First-principles data

formula	space group	case	method	calculated energy gap [eV]
tetragonal ordered MgSn<sub>0.5</sub>Si<sub>0.5</sub>P<sub>2</sub>	I-4	-	N12-SX	2.51
monoclinic ordered Hf<sub>0.5</sub>Zr<sub>0.5</sub>S<sub>2</sub>	C2/m	-	optPBE-vdW	0.95
tetragonal Ga<sub>3</sub>PtRu<sub>2</sub>	P4/mmm	(101)-oriented surface, 8.6 Å thick film	HSE06	0.00
trigonal BiBr<sub>6</sub>CdCs	P312	(11-20)-oriented surface, 14.5 Å thick film	PBEsol	3.03
tetragonal AgAu<sub>3</sub>In<sub>5</sub>	I-4m2	(100)-oriented surface, 6.9 Å thick film	HSE06	0.00
tetragonal Cr<sub>2</sub>La<sub>3</sub>N<sub>6</sub>	I4/mmm	(101)-oriented surface, 3.7 Å thick film	PBEsol+DMFT	0.00
Mg4Pd6SnPb	C2/m	-	PBEsol	0.00
tetragonal SbTaTi	I4/mmm	(001)-oriented surface, 7.1 Å thick film	PBEsol+DMFT	0.00